{"compound": "bis(N,N'-diisopropylacetamidinato)iron adsorbed on bare Cu(111)", "system": "coverage 0.67 per nm², intact", "method": "vdW-DF2", "remark": "partly dissociated, with a bond stretched by over 18%", "shortest interfacial N-Cu bond, adsorbate N to substrate Cu [angstrom]": 2.07}